DFT results

Formula	Method	Distance to the nearest Ag atom (at the easiest hop's saddle) [Å]	Height above the clean surface's outermost atom (at the easiest hop's saddle) [Å]	Bader charge (at the easiest hop's saddle) [e]	Magnitude of its Hirshfeld spin moment (at the easiest hop's saddle) [μB]
one Mn adatom on the Ag(111) surface biaxially compressed by 1.5%	r²SCAN+rVV10	2.61	2.05	0.56	5.07